With r²SCAN+rVV10, we obtain for AlMe2Cl adsorbed on fluorinated rutile SnO2(110), with 4.7 terminal F and 4.7 bridging F per nm² (coverage 0.78 per nm², reacted: its Al on 2 F, rearranged, and in the adsorbate 1 Al-C bond opened and 1 C-C bond formed) (remark: electrons probably enter the slab's conduction band, so it's sensitive to the cell and method) a net Bader charge on the adsorbate's original atoms of 1.81 e and a vacuum level shift on adsorption of -2.78 eV. With HISS, we obtain for interstitial fluorine in amorphous indium gallium zinc oxide (In:Ga:Zn = 1:2:1) (site where it relaxes to a fluoride ion in charge state -1, F coordinated to two Ga atoms at 1.90 and 2.10 Å, E_F at the CBM, relative to ½F2) (remark: a learned potential made the glass; not checked against measurements; one site in one model; includes a lasting rearrangement of the glass) a formation energy (charge -1) of -3.91 eV. Calculations on sulfur on Al sites in the Al3Sc(111) / Ti-terminated TiN(111) coincidence interface (one impurity atom per 0.87 nm², near-coincidence match of 1:4 surface cells, in-plane rotation 0°, misfit accommodated by straining TiN -3.4% and -3.4%) with DFT-PBEsol (remark: the same calculation in r2SCAN missed its lab check; an idealized interface, with no sites tried inside the TiN; the conductor would break within itself first) yield a Rice-Wang change in the work of separation per solute atom (negative if embrittling) (solute on the TiN fracture surface) of -1.88 eV. With optB88-vdW//rev-vdW-DF2, we obtain for the reaction MoCl4* + H* → MoCl3* + HCl* on Mo/N-terminated β-Mo2N(001) (remark: the same calculation in rev-vdW-DF2 missed its lab check; only an estimate, as no saddle converged) an activation barrier from the separately adsorbed reactants of 2.75 eV. With HSE06 on r²SCAN geometries, we obtain for an O atom (bonded to 1 In and 2 Ga; 3.86 Å from the defect) at an O vacancy (charge +2; the missing O was bonded to 2 In and 1 Zn; nearest metals Zn at 2.1 Å, In at 2.2 Å, In at 2.4 Å, Ga at 3.1 Å and Ga at 3.4 Å) in amorphous-phase InGaZnO4 (remark: such values missed their lab check; a learned potential made the glass) a quadrupole coupling C_Q of ¹⁷O of 5.60 MHz. With rev-vdW-DF2, we obtain for H2 on H-precovered Rh(111) (7.9 H/nm²) (simulation cell of 1.01 nm² in the surface plane) a shortest bond from adsorbate H to surface Rh of 1.69 Å and a H-H bond length within the adsorbate of 0.92 Å. Calculations on Hf5NiSb3 [P63/mcm] (r2SCAN structure) with DFT-r2SCAN yield a mean Fermi velocity of 3.98 ×10⁵ m/s. With DFT-PBEsol, we obtain for TiO2:Y (rutile, 2 Y_Ti + 1 V_O in 8 f.u.) (epitaxial (001) film at -2% biaxial strain, lowest in energy of the configurations tested, Imm2, referred to ideal rutile axes, a ≤ b) (remark: not checked against measurements) a lattice constant a of 4.662 Å, a lattice constant b of 4.662 Å, a lattice constant c of 3.173 Å, a volume per formula unit of 34.27 Å³ and a largest deviation of a cell angle from 90° of 6.3 degrees. Calculations on the gas-phase reaction Hf(NHMe)4 → HfH(NHMe)3 + HN=CH2 with transition-state theory on CCSD(T)//PBE0-D3(BJ) (remark: not checked against measurements; the saddle lies below the separated products) yield a log10 of the high-pressure rate constant in s⁻¹ (200 °C) of -6.8, a log10 of the high-pressure rate constant in s⁻¹ (300 °C) of -3.4 and a log10 of the high-pressure rate constant in s⁻¹ (400 °C) of -1.0. With scalar-relativistic LDA, we obtain for a free pair of neutral nickel and mercury atoms (lowest-energy state found, with respect to the isolated atoms) (remark: not checked against measurements) an interaction energy (2.4 Å apart) of -0.926 eV. With rev-vdW-DF2 on r²SCAN+rVV10 geometries, we obtain for the reaction Y-O + HF → Y-F + H-O of one molecule with one Y-O bond in vitreous Y2O3 (attack at the Y of one YO6 unit, on a typical 2.25 Å bond whose leaving O is shared by 4 Y at 97°, 100° and 149° to it) (remark: the same calculation in r2SCAN+rVV10 missed its lab check on reaction energies; a learned potential made the glass; other bonds change too; the search is unsure in glasses with a metal; the molecule falls apart with no barrier; the attacked bond doesn't fully break) a reaction energy (from the free gas and the empty glass, negative if favourable) of -0.60 eV. Calculations on single Ag atom on freestanding pristine monolayer 1T-HfSe2 (TS for passing through the sheet) with r²SCAN+rVV10 (remark: the spin state depends on the k-mesh) yield a Hirshfeld moment of Ag of 0.00 μB and a net spin moment of 1 μB. With transition-state theory on HSE06-D3(BJ)//r²SCAN+rVV10, we obtain for the etch step (*O)3Si(OH) + FNO(g) → (*O)3SiF + OH(NO)(g) (FNO replacing OH) on α-cristobalite SiO2(101) with 4.9 single Si-OH groups per nm² (lateral cell area of 1.63 nm²) (remark: r2SCAN+rVV10 missed its lab check on barriers; a lower path may exist) a log10 of the rate of crossing the barrier in s⁻¹ (from the gas at 1 Torr, per free site, 25 °C) of -7.1, a log10 of the rate of crossing the barrier in s⁻¹ (from the gas at 1 Torr, per free site, 250 °C) of -3.7, a log10 of the rate of crossing the barrier in s⁻¹ (from the gas at 1 Torr, per free site, 600 °C) of -1.7, a log10 of the rate constant of crossing the barrier in s⁻¹ (from the adsorbed state, 25 °C) of -1.5, a log10 of the rate constant of crossing the barrier in s⁻¹ (from the adsorbed state, 250 °C) of 4.2 and a log10 of the rate constant of crossing the barrier in s⁻¹ (from the adsorbed state, 600 °C) of 7.2. Calculations on the elementary step acac* + O* → CH3C(O)CHC(CH2)O* + OH* on the (321) surface of molybdenum (acac: acetylacetonate) with harmonic transition-state theory on optB88-vdW//rev-vdW-DF2 (remark: the same calculation in rev-vdW-DF2 missed its lab check on barriers) yield a log10 of the forward rate constant in s⁻¹ (200 °C, per site at unit coverages) of 1.6, a log10 of the forward rate constant in s⁻¹ (300 °C, per site at unit coverages) of 3.6, a log10 of the forward rate constant in s⁻¹ (400 °C, per site at unit coverages) of 5.0 and a log10 of the backward rate constant in s⁻¹ (300 °C, per site at unit coverages) of 5.2. With rev-vdW-DF2, we obtain for the hydrogen atom adsorbed on the (111) surface of copper (H coverage 15.8 atoms/nm² (8 per cell), most weakly bound adatom at its most stable site, the rest staying adsorbed) a vibrational frequency of H in the fixed host (lowest of three modes) of 943 cm⁻¹, a vibrational frequency of H in the fixed host (middle of three modes) of 1041 cm⁻¹ and a vibrational frequency of H in the fixed host (highest of three modes) of 1116 cm⁻¹. With LAK + Boltzmann transport with a constant mean free path, we obtain for Pt2Si [I4/mmm] (r2SCAN structure) (remark: the same calculation in r2SCAN missed its lab check; the mean Hall coefficient's sign depends on the scattering that is assumed; so anisotropic that a polycrystal's value can lie far from the mean) an ordinary weak-field Hall coefficient at 295 K (negative if electron-like) (field along a) of -0.305 ×10⁻¹⁰ m³/C, an ordinary weak-field Hall coefficient at 295 K (negative if electron-like) (field along c) of 0.834 ×10⁻¹⁰ m³/C and an ordinary weak-field Hall coefficient at 295 K (negative if electron-like) (averaged over directions) of 0.075 ×10⁻¹⁰ m³/C. With PBE0-D3(BJ)//ωB97X-D3(BJ), we obtain for CF3⁻ formation from W(CF3)F5 by gas-phase DEA with loss of neutral WF5 (remark: not checked against measurements) a thermochemical threshold energy at 0 K of 0.18 eV. Calculations on the initial uptake of tricarbonyl(2,3-dimethylbutadiene)ruthenium after the inhibitor bis(dimethylamino)dimethylsilane (100 Pa; a layer with a one-molecule gap in each cell wherever it stays, which leaves SiOCH with none) on bare Ru(0001) versus methylated amorphous SiO2 (a model of SiOCH), with 2.8 Si-CH3 and 1.4 OH per nm² (precursor at 10 Pa) with transition-state theory on r²SCAN+rVV10 (no better than guessing on published processes) (remark: this method missed its lab check on sticking probabilities; first steps on ideal surfaces, not a film's selectivity; one patch of a glass that a learned potential made; the limits are for a further step that takes 1 s or no time; the slab may have a lower form; this approach missed its lab check on selectivity; uptake on Ru(0001) may be too high; uptake on SiOCH may be too low) yield a lower limit of log10 of the uptake rate on Ru(0001) over that on SiOCH (250 °C) of 12.0, a lower limit of log10 of the uptake rate on Ru(0001) over that on SiOCH (350 °C) of 11.1, a upper limit of log10 of the uptake rate on Ru(0001) over that on SiOCH (250 °C) of 13.6 and a upper limit of log10 of the uptake rate on Ru(0001) over that on SiOCH (350 °C) of 13.7. With PBE0-D3(BJ)//ωB97X-D3(BJ), we obtain for gaseous HfCp(OMe)2 (name: (cyclopentadienyl)dimethoxohafnium) (remark: not checked against measurements) a vertical ionization energy of 5.77 eV and an adiabatic ionization energy of 5.65 eV. With r²SCAN+rVV10, we obtain for AlMe2(OiPr) adsorbed on bare W(110) (coverage 0.88 per nm², reacted: split into AlC4H10O (on W) and CH3 (on W), 1 Al-C bond opened) (remark: this method missed its lab check; counts from the monomer, though the vapour can be largely dimers; other products may be lower) a reactive adsorption energy from the gas (negative if exothermic) of -3.41 eV. Calculations on the band of the rock of SiH2 bonded to Ge and Si (mixed with the rock of SiH3 bonded to Si; one mode per cell) at the reacting site after the step Si2H6(g) → Si2H5* + H* (at two bonded surface atoms (bare Ge and bare Ge)) on (110)-oriented silicon with hydrogen surface termination outside the reaction site (lateral cell size 1.3 nm²) with r²SCAN+rVV10 (remark: not checked against measurements; this method's intensities are noisy on Si and Ge, and weak ones by twofold or more; the product may have lower forms; less sure, as it couples to atoms that were held) yield an infrared intensity (per cell, field normal to the surface) of 0.5 km/mol. Calculations on Sn on C's site in C [Fd-3m] (neutral, 1e20 defects/cm³) with HSE06 (partly with r²SCAN force constants) + T-matrix and Boltzmann transport (remark: the same calculation in r2SCAN missed its lab check; from a small supercell, whose images affect the defect strongly) yield a mean phonon-defect scattering rate from the force-constant change alone (4 THz) of 0.20 ns⁻¹, a mean phonon-defect scattering rate from the force-constant change alone (6 THz) of 1.1 ns⁻¹, a mean phonon-defect scattering rate from the force-constant change alone (8 THz) of 3.8 ns⁻¹, a mean phonon-defect scattering rate from the force-constant change alone (12 THz) of 33 ns⁻¹, a mean phonon-defect scattering rate from the force-constant change alone (16 THz) of 180 ns⁻¹ and a mean phonon-defect scattering rate from the force-constant change alone (24 THz) of 100 ns⁻¹. With DFT-PBEsol, we obtain for tetragonal (P42/nmc) HfO2 with Sn on 6.25% of the cation sites (stress-free, one quasi-random Hf30Sn2O64 cell) (remark: the same calculation in r2SCAN+rVV10 missed its lab check; linear only in small fields; functionals disagree widely) a mean static permittivity (at fixed strain) of 89.6, a lowest principal static permittivity (at fixed strain) of 18.9, a middle principal static permittivity (at fixed strain) of 75.8 and a highest principal static permittivity (at fixed strain) of 174.3. Calculations on CH3C(O)2CHC(CH3)O* + O* -> CH3C(O)2CHC(CH2)O* + OH* on Ru (10-11) with optB88-vdW//rev-vdW-DF2 (remark: the same calculation in rev-vdW-DF2 missed its lab check; the barrier may be too low, as DFT didn't follow the whole path) yield an activation barrier from the separately adsorbed reactants of 1.21 eV.